First-principles data

r2SCAN predicts that CoPd2CuO (P4/mmm) (remark: doubtful: the cell and its end members may not have kept one structure) has an energy of mixing from Pd3CuO and Co3CuO in the Pm-3m structure of -54.98 meV/atom.